Computed values

HCOOH* dissociation to CHOH* and O* on the Ir(111) surface with 1.2 preadsorbed EtCp ligands per nm², 1.61 nm² cell; harmonic transition-state theory on r²SCAN+rVV10//rev-vdW-DF2 (remark: the same calculation in rev-vdW-DF2 missed its lab check on clean surfaces' barriers); log10 kf(200 °C) in s⁻¹: 4.0; log10 kf(300 °C) in s⁻¹: 5.4; log10 kf(400 °C) in s⁻¹: 6.3; log10 of the reverse rate constant in s⁻¹ at 300 °C, per site at unit coverages: 7.0
*MoCl4 → *MoCl3 + *Cl on NH*-precovered Mo(110), 10.7 NH* nm⁻², 1.12 nm² cell; harmonic transition-state theory on rev-vdW-DF2 (remark: this method missed its lab check on clean surfaces' barriers; an adsorbed state may be short-lived; may be too fast, as any rise to the separated fragments isn't counted); log10 kf(200 °C) in s⁻¹: 12.3; log10 kf(300 °C) in s⁻¹: 12.3; log10 kf(400 °C) in s⁻¹: 12.4
CO2* → CO* + O* step on the (101) face of Al/Cu-terminated θ-CuAl2; harmonic transition-state theory on rev-vdW-DF2 (remark: this method missed its lab check on barriers; the surface itself rearranges); log10 kf(200 °C) in s⁻¹: 6.9; log10 kf(300 °C) in s⁻¹: 8.1; log10 kf(400 °C) in s⁻¹: 8.9; log10 of the reverse rate constant in s⁻¹ at 300 °C, per site at unit coverages: 0.1; log10 of the reaction probability per gas-surface collision at 300 °C: -2.0
the reaction Al(Me-amd)I2* → AlI2* + Me-amd* on Al-terminated Ni2Al3(10-11), Me-amd: N,N'-dimethylacetamidinate; harmonic transition-state theory on optB88-vdW//rev-vdW-DF2 (remark: the same calculation in rev-vdW-DF2 missed its lab check on barriers; an adsorbate has partly split; only an estimate, as no saddle converged); log10 kf(200 °C) in s⁻¹: 1.6; log10 kf(300 °C) in s⁻¹: 3.8; log10 kf(400 °C) in s⁻¹: 5.3
elementary step cyclo[CH2CH2CH2CH2CHCH]* → cyclo[CH2CH2CH2CHCHCH]* + H* on the Pt(111) surface; harmonic transition-state theory on optB88-vdW//rev-vdW-DF2 (remark: the same calculation in rev-vdW-DF2 missed its lab check on barriers); log10 kf(200 °C) in s⁻¹: 6.6; log10 kf(300 °C) in s⁻¹: 7.6; log10 kf(400 °C) in s⁻¹: 8.3; log10 of the reverse rate constant in s⁻¹ at 300 °C, per site at unit coverages: 4.8; log10 of the reaction probability per gas-surface collision at 300 °C: 0.0
the reaction BH2OC(CH3)(CHC(CH3)(O))* → acac* + BH2* on Ru(10-11), acac: acetylacetonate; harmonic transition-state theory on optB88-vdW//rev-vdW-DF2 (remark: the same calculation in rev-vdW-DF2 missed its lab check on barriers; a lower, chelated state may have been missed); log10 kf(200 °C) in s⁻¹: 4.2; log10 kf(300 °C) in s⁻¹: 5.7; log10 kf(400 °C) in s⁻¹: 6.7
conversion of cyclo[C(CH3)(SiCl2)CHCHCHCH]* to cyclo[C(CH3)(SiCl)CHCHCHCH]* plus Cl* on the (210)-oriented, Si-terminated HfSi slab (axes b < c < a); harmonic transition-state theory on optB88-vdW//rev-vdW-DF2 (remark: the same calculation in rev-vdW-DF2 missed its lab check on barriers); log10 kf(200 °C) in s⁻¹: 13.0; log10 kf(300 °C) in s⁻¹: 13.1; log10 kf(400 °C) in s⁻¹: 13.1; log10 of the reverse rate constant in s⁻¹ at 300 °C, per site at unit coverages: 6.5
reaction Rh(EtCp)* + H* → Rh* + EtCpH* on Rh(100), EtCpH: 1-ethylcyclopentadiene; harmonic transition-state theory on rev-vdW-DF2 (remark: this method missed its lab check on barriers; the path may rise further; only an estimate, as no saddle converged); log10 of the forward rate constant in s⁻¹ at 200 °C, per site at unit coverages: -9.2; log10 of the forward rate constant in s⁻¹ at 300 °C, per site at unit coverages: -5.7; log10 of the forward rate constant in s⁻¹ at 400 °C, per site at unit coverages: -3.2; log10 of the reverse rate constant in s⁻¹ at 300 °C, per site at unit coverages: -0.1
reaction SiH4* → SiH3* + H* on Si-terminated IrSi(011) (axes b < a < c) precovered with 2.5 CH2CHCH2 per nm², 1.57 nm² cell; harmonic transition-state theory on RPBE//rev-vdW-DF2 (remark: the reactant is unbound in this method, so this means little); log10 kf(200 °C) in s⁻¹: 4.6; log10 kf(300 °C) in s⁻¹: 5.6; log10 kf(400 °C) in s⁻¹: 6.4
CH3CH(CH3)NC(CH2)NCH(CH3)CH3* → CH3CH(CH3)NC(CH)NCH(CH3)CH3* + H* on Co/Si-terminated CoSi2(110); harmonic transition-state theory on RPBE//rev-vdW-DF2; log10 kf(200 °C) in s⁻¹: 6.5; log10 kf(300 °C) in s⁻¹: 7.7; log10 kf(400 °C) in s⁻¹: 8.5; log10 of the reverse rate constant in s⁻¹ at 300 °C, per site at unit coverages: 6.5
ZrHCl3(ads) → ZrCl3(ads) + H(ads) on Al-terminated D023-ZrAl3(110); harmonic transition-state theory on RPBE//rev-vdW-DF2; log10 kf(200 °C) in s⁻¹: 7.5; log10 kf(300 °C) in s⁻¹: 8.6; log10 kf(400 °C) in s⁻¹: 9.4; log10 of the reverse rate constant in s⁻¹ at 300 °C, per site at unit coverages: 12.1
the reaction HfHCp(NH)* → HfH(Cp)* + NH* on Hf/N-terminated HfN(100); harmonic transition-state theory on rev-vdW-DF2 (remark: this method missed its lab check on barriers); log10 kf(200 °C) in s⁻¹: -12.0; log10 kf(300 °C) in s⁻¹: -7.7; log10 kf(400 °C) in s⁻¹: -4.6; log10 of the reverse rate constant in s⁻¹ at 300 °C, per site at unit coverages: 9.2
the reaction W(CH3)Br4* + H* → WBr4* + CH4* on W(110); harmonic transition-state theory on rev-vdW-DF2 (remark: this method missed its lab check on barriers; the barrier may be far too high, as the path may not begin at the reactant's lowest pose; the path's real top is probably higher; only an estimate, as no saddle converged); log10 of the forward rate constant in s⁻¹ at 200 °C, per site at unit coverages: 5.4; log10 of the forward rate constant in s⁻¹ at 300 °C, per site at unit coverages: 6.9; log10 of the forward rate constant in s⁻¹ at 400 °C, per site at unit coverages: 7.8; log10 of the reverse rate constant in s⁻¹ at 300 °C, per site at unit coverages: 4.1
reaction Al(EtCp)Cl2* → Al(EtCp)Cl* + Cl* on Al/Ir-terminated IrAl(110); harmonic transition-state theory on RPBE//rev-vdW-DF2 (remark: an adsorbate's ring lies on the surface, and has nearly left its metal); log10 kf(200 °C) in s⁻¹: 8.8; log10 kf(300 °C) in s⁻¹: 9.5; log10 kf(400 °C) in s⁻¹: 10.0; log10 of the reverse rate constant in s⁻¹ at 300 °C, per site at unit coverages: 8.6
detachment of CH3NC(CH3)NCH2 from the Cu adatom of Cu(CH3NC(CH3)NCH2)* on Cu(111), with CH3NC(CH3)NCH2 remaining on the surface; harmonic transition-state theory on optB88-vdW//rev-vdW-DF2 (remark: the same calculation in rev-vdW-DF2 missed its lab check on barriers); log10 kf(200 °C) in s⁻¹: 9.4; log10 kf(300 °C) in s⁻¹: 9.9; log10 kf(400 °C) in s⁻¹: 10.2; log10 of the reverse rate constant in s⁻¹ at 300 °C, per site at unit coverages: 10.4
the reaction Al(CH3CH(CH2)CH3)(dmap)* → Al(dmap)* + CH3CH(CH2)CH3* on Al-terminated NiAl(100), dmap: 1-dimethylamino-2-propoxide; harmonic transition-state theory on r²SCAN+rVV10//rev-vdW-DF2 (remark: the same calculation in rev-vdW-DF2 missed its lab check on barriers; the saddle has no imaginary mode on a rigid slab); log10 kf(200 °C) in s⁻¹: 6.7; log10 kf(300 °C) in s⁻¹: 7.6; log10 kf(400 °C) in s⁻¹: 8.3; log10 of the reverse rate constant in s⁻¹ at 300 °C, per site at unit coverages: 4.4